According to r2SCAN, Ba5Pt2 (space group C2/c) has a Ba 5d PDOS at E<sub>F</sub> (states/eV/Ba atom) of 0.79 and a Pt 5d PDOS at E<sub>F</sub> (states/eV/Pt atom) of 0.084.
At the r2SCAN+rVV10 level, RbAgCrTe3 (space group P2_1/m, no. 11) shows an Ag 4d PDOS at E<sub>F</sub> (states/eV/Ag atom) of 0.098, a Cr 3d PDOS at E<sub>F</sub> (states/eV/Cr atom) of 0.20, a Te 5s PDOS at E<sub>F</sub> (states/eV/Te atom) of 0.007 and a Te 5p PDOS at E<sub>F</sub> (states/eV/Te atom) of 0.42.
According to r2SCAN, LaYInGa intermetallic (space group No. 99) has a Ga 4p PDOS at E<sub>F</sub> (states/eV/Ga atom) of 0.32.
At the r2SCAN level, CoZnGe (cobalt zinc germanide) (space group No. 129) shows a Co 3d PDOS at E<sub>F</sub> (states/eV/Co atom) of 0.66, a Zn 3d PDOS at E<sub>F</sub> (states/eV/Zn atom) of 0.016, a Ge 4s PDOS at E<sub>F</sub> (states/eV/Ge atom) of 0.050 and a Ge 4p PDOS at E<sub>F</sub> (states/eV/Ge atom) of 0.36.
According to r2SCAN, Am<sub>2</sub>O<sub>2</sub>At (space group No. 12) has an Am 6d PDOS at E<sub>F</sub> (states/eV/Am atom) of 0.047, an Am 5f PDOS at E<sub>F</sub> (states/eV/Am atom) of 0.88, an O 2p PDOS at E<sub>F</sub> (states/eV/O atom) of 0.066 and an At 6p PDOS at E<sub>F</sub> (states/eV/At atom) of 0.030.
According to r2SCAN, Ca<sub>2</sub>ZnSi<sub>3</sub> (calcium zinc silicide) (space group No. 69) has a Ca 3d PDOS at E<sub>F</sub> (states/eV/Ca atom) of 0.50, a Zn 3d PDOS at E<sub>F</sub> (states/eV/Zn atom) of 0.011 and a Si 3p PDOS at E<sub>F</sub> (states/eV/Si atom) of 0.19.
According to r2SCAN, Mg<sub>6</sub>RhIn intermetallic (space group No. 166) has a Rh 4d PDOS at E<sub>F</sub> (states/eV/Rh atom) of 0.37, an In 5s PDOS at E<sub>F</sub> (states/eV/In atom) of 0.077 and an In 5p PDOS at E<sub>F</sub> (states/eV/In atom) of 0.48.
According to r2SCAN, Pd<sub>4</sub>AuSe (palladium gold selenide) (space group No. 15) has a Pd 4d PDOS at E<sub>F</sub> (states/eV/Pd atom) of 0.49, an Au 5d PDOS at E<sub>F</sub> (states/eV/Au atom) of 0.16 and a Se 4p PDOS at E<sub>F</sub> (states/eV/Se atom) of 0.63.
At the r2SCAN level, Hf2SnN (space group R3m) shows a Hf 5d PDOS at E<sub>F</sub> (states/eV/Hf atom) of 0.45, a Sn 5s PDOS at E<sub>F</sub> (states/eV/Sn atom) of 0.030, a Sn 5p PDOS at E<sub>F</sub> (states/eV/Sn atom) of 0.19 and a N 2p PDOS at E<sub>F</sub> (states/eV/N atom) of 0.12.
At the r2SCAN level, MgHf<sub>2</sub>Pt<sub>9</sub> intermetallic (space group No. 123) shows a Hf 5d PDOS at E<sub>F</sub> (states/eV/Hf atom) of 0.14 and a Pt 5d PDOS at E<sub>F</sub> (states/eV/Pt atom) of 0.62.
According to r2SCAN, ScNi3Si2 (space group P6/mmm) has a Sc 3d PDOS at E<sub>F</sub> (states/eV/Sc atom) of 0.81, a Ni 3d PDOS at E<sub>F</sub> (states/eV/Ni atom) of 0.59 and a Si 3p PDOS at E<sub>F</sub> (states/eV/Si atom) of 0.32.
At the r2SCAN level, Ca<sub>3</sub>Pd<sub>20</sub>Si<sub>6</sub> (calcium palladium silicide) (space group No. 225) shows a Ca 3d PDOS at E<sub>F</sub> (states/eV/Ca atom) of 0.19, a Pd 4d PDOS at E<sub>F</sub> (states/eV/Pd atom) of 0.23 and a Si 3p PDOS at E<sub>F</sub> (states/eV/Si atom) of 0.47.
According to r2SCAN, HfNi<sub>4</sub>Pd intermetallic (space group No. 216) has a Hf 5d PDOS at E<sub>F</sub> (states/eV/Hf atom) of 0.57, a Ni 3d PDOS at E<sub>F</sub> (states/eV/Ni atom) of 0.81 and a Pd 4d PDOS at E<sub>F</sub> (states/eV/Pd atom) of 0.37.
According to r2SCAN, V<sub>2</sub>Cr<sub>4</sub>Zn<sub>3</sub>C<sub>3</sub> (vanadium chromium zinc carbide) (space group No. 15) has a V 3d PDOS at E<sub>F</sub> (states/eV/V atom) of 0.94, a Cr 3d PDOS at E<sub>F</sub> (states/eV/Cr atom) of 0.94, a Zn 3d PDOS at E<sub>F</sub> (states/eV/Zn atom) of 0.016 and a C 2p PDOS at E<sub>F</sub> (states/eV/C atom) of 0.073.
At the r2SCAN level, YCoPdSi<sub>2</sub> (yttrium cobalt palladium silicide) (space group No. 119) shows an Y 4d PDOS at E<sub>F</sub> (states/eV/Y atom) of 0.56, a Co 3d PDOS at E<sub>F</sub> (states/eV/Co atom) of 0.65, a Pd 4d PDOS at E<sub>F</sub> (states/eV/Pd atom) of 0.18 and a Si 3p PDOS at E<sub>F</sub> (states/eV/Si atom) of 0.24.
According to r2SCAN, TaMoGaC (space group P-6m2) has a Ta 5d PDOS at E<sub>F</sub> (states/eV/Ta atom) of 0.36, a Mo 4d PDOS at E<sub>F</sub> (states/eV/Mo atom) of 0.78, a Ga 4s PDOS at E<sub>F</sub> (states/eV/Ga atom) of 0.062, a Ga 4p PDOS at E<sub>F</sub> (states/eV/Ga atom) of 0.15 and a C 2p PDOS at E<sub>F</sub> (states/eV/C atom) of 0.11.
According to r2SCAN, Zr2AgSn (space group P4/mmm) has a Zr 4d PDOS at E<sub>F</sub> (states/eV/Zr atom) of 1.34, an Ag 4d PDOS at E<sub>F</sub> (states/eV/Ag atom) of 0.080, a Sn 5s PDOS at E<sub>F</sub> (states/eV/Sn atom) of 0.008 and a Sn 5p PDOS at E<sub>F</sub> (states/eV/Sn atom) of 0.31.
According to r2SCAN, VMoRuPt intermetallic (space group No. 47) has a V 3d PDOS at E<sub>F</sub> (states/eV/V atom) of 1.04, a Mo 4d PDOS at E<sub>F</sub> (states/eV/Mo atom) of 0.74, a Ru 4d PDOS at E<sub>F</sub> (states/eV/Ru atom) of 0.60 and a Pt 5d PDOS at E<sub>F</sub> (states/eV/Pt atom) of 0.21.
According to r2SCAN, Ca4SiP (space group P4/mmm) has a Ca 3d PDOS at E<sub>F</sub> (states/eV/Ca atom) of 0.51, a Si 3p PDOS at E<sub>F</sub> (states/eV/Si atom) of 0.074 and a P 3p PDOS at E<sub>F</sub> (states/eV/P atom) of 0.032.
According to r2SCAN, ScHfCr4 (space group F222) has a Sc 3d PDOS at E<sub>F</sub> (states/eV/Sc atom) of 1.07, a Hf 5d PDOS at E<sub>F</sub> (states/eV/Hf atom) of 1.39 and a Cr 3d PDOS at E<sub>F</sub> (states/eV/Cr atom) of 0.65.
At the r2SCAN level, BaSn intermetallic (space group No. 141) shows a Ba 5d PDOS at E<sub>F</sub> (states/eV/Ba atom) of 0.17, a Sn 5s PDOS at E<sub>F</sub> (states/eV/Sn atom) of 0.043 and a Sn 5p PDOS at E<sub>F</sub> (states/eV/Sn atom) of 0.20.
According to r2SCAN+rVV10, KOs2O8 (space group P-1) has an Os 5d PDOS at E<sub>F</sub> (states/eV/Os atom) of 0.78 and an O 2p PDOS at E<sub>F</sub> (states/eV/O atom) of 0.26.
At the r2SCAN level, Sr2PdIn8 (space group P4/mmm) shows a Sr 4d PDOS at E<sub>F</sub> (states/eV/Sr atom) of 0.43, a Pd 4d PDOS at E<sub>F</sub> (states/eV/Pd atom) of 0.16, an In 5s PDOS at E<sub>F</sub> (states/eV/In atom) of 0.078 and an In 5p PDOS at E<sub>F</sub> (states/eV/In atom) of 0.32.
According to r2SCAN+rVV10, SrAs<sub>2</sub> (strontium arsenide) (space group No. 11) has a Sr 4d PDOS at E<sub>F</sub> (states/eV/Sr atom) of 0.021, an As 4s PDOS at E<sub>F</sub> (states/eV/As atom) of 0.007 and an As 4p PDOS at E<sub>F</sub> (states/eV/As atom) of 0.053.
At the r2SCAN level, MgZr<sub>2</sub>TaN<sub>4</sub> (magnesium zirconium tantalum nitride) (space group No. 10) shows a Zr 4d PDOS at E<sub>F</sub> (states/eV/Zr atom) of 0.50, a Ta 5d PDOS at E<sub>F</sub> (states/eV/Ta atom) of 0.59 and a N 2p PDOS at E<sub>F</sub> (states/eV/N atom) of 0.10.
According to r2SCAN, Ba<sub>4</sub>GdPt<sub>3</sub>O<sub>12</sub> (barium gadolinium platinum oxide) (space group No. 12) has a Ba 5d PDOS at E<sub>F</sub> (states/eV/Ba atom) of 0.057, a Gd 5d PDOS at E<sub>F</sub> (states/eV/Gd atom) of 0.020, a Gd 4f PDOS at E<sub>F</sub> (states/eV/Gd atom) of 0.071, a Pt 5d PDOS at E<sub>F</sub> (states/eV/Pt atom) of 0.97 and an O 2p PDOS at E<sub>F</sub> (states/eV/O atom) of 0.35.
At the r2SCAN level, Sc<sub>2</sub>MgCBi (space group No. 123) shows a Sc 3d PDOS at E<sub>F</sub> (states/eV/Sc atom) of 0.75, a C 2p PDOS at E<sub>F</sub> (states/eV/C atom) of 0.093, a Bi 6s PDOS at E<sub>F</sub> (states/eV/Bi atom) of 0.013 and a Bi 6p PDOS at E<sub>F</sub> (states/eV/Bi atom) of 0.050.
According to r2SCAN+U, Ba<sub>3</sub>FeRu<sub>2</sub>O<sub>9</sub> (barium iron ruthenium oxide) (space group No. 186) has a Ba 5d PDOS at E<sub>F</sub> (states/eV/Ba atom) of 0.021, a Fe 3d PDOS at E<sub>F</sub> (states/eV/Fe atom) of 0.18, a Ru 4d PDOS at E<sub>F</sub> (states/eV/Ru atom) of 0.77 and an O 2p PDOS at E<sub>F</sub> (states/eV/O atom) of 0.074.
At the r2SCAN level, WFeP (space group Pnma) shows a W 5d PDOS at E<sub>F</sub> (states/eV/W atom) of 0.72, a Fe 3d PDOS at E<sub>F</sub> (states/eV/Fe atom) of 0.47 and a P 3p PDOS at E<sub>F</sub> (states/eV/P atom) of 0.044.
At the r2SCAN level, ScPtGaSi (scandium platinum gallium silicide) (space group No. 38) shows a Sc 3d PDOS at E<sub>F</sub> (states/eV/Sc atom) of 0.52, a Pt 5d PDOS at E<sub>F</sub> (states/eV/Pt atom) of 0.14, a Ga 4s PDOS at E<sub>F</sub> (states/eV/Ga atom) of 0.023, a Ga 4p PDOS at E<sub>F</sub> (states/eV/Ga atom) of 0.16 and a Si 3p PDOS at E<sub>F</sub> (states/eV/Si atom) of 0.12.
At the r2SCAN level, Sc<sub>2</sub>InAl intermetallic (space group No. 47) shows a Sc 3d PDOS at E<sub>F</sub> (states/eV/Sc atom) of 0.75, an In 5s PDOS at E<sub>F</sub> (states/eV/In atom) of 0.009, an In 5p PDOS at E<sub>F</sub> (states/eV/In atom) of 0.17 and an Al 3p PDOS at E<sub>F</sub> (states/eV/Al atom) of 0.20.
According to r2SCAN, Ti<sub>10</sub>Si<sub>7</sub> (titanium silicide) (space group No. 162) has a Ti 3d PDOS at E<sub>F</sub> (states/eV/Ti atom) of 0.69 and a Si 3p PDOS at E<sub>F</sub> (states/eV/Si atom) of 0.069.